Task: estimate the HSE result for the Hf-Mn-Co-Sn compound HfMnCoSn [F-43m].
Answer: softest optical mode frequency at q = 0 (negative if unstable) 176.7 cm^-1

Task: estimate the r²SCAN result for AlIr2Mn2Ti2Ge [P-4m2].
Answer: softest optical mode frequency at q = 0 (negative if unstable) 121.7 cm^-1

Task: estimate the GGA-PBEsol result for Sc4RhCu3 [P4/mmm].
Answer: softest optical mode frequency at q = 0 (negative if unstable) 76.22 cm^-1

Q: What does SevenNet-0 (machine-learned potential) give for the Pd-Ga-Bi compound Pd8Ga2Bi [C2/m]?
A: The softest optical mode frequency at q = 0 (negative if unstable) is 47.86 cm^-1.

Q: What does PET-MAD-S 1.6 (machine-learned potential) give for Rb3CsP2F10 [Pmm2]?
A: The softest optical mode frequency at q = 0 (negative if unstable) is 47.87 cm^-1.

Q: What does GGA-PBEsol give for normal spinel TiMg2O4 [Fd-3m]?
A: The softest optical mode frequency at q = 0 (negative if unstable) is 197.0 cm^-1, the orientationally averaged electronic relative permittivity ε_r,∞ is 3.777, the direction-averaged n(0) is 1.943 and the refractive index difference n_e − n_o is 0.000.
In the lab, TiMg2O4 (Fd-3m) shows a refractive index of 1.959 (cubic, at 589 nm).

Task: estimate the SevenNet-l3i5 (machine-learned potential) result for MgRb2Cl2Br2 [I4/mmm].
Answer: softest optical mode frequency at q = 0 (negative if unstable) 42.77 cm^-1

Task: estimate the PET-OMAD-S (machine-learned potential) result for ZnInBiTe [R3m].
Answer: softest optical mode frequency at q = 0 (negative if unstable) 29.36 cm^-1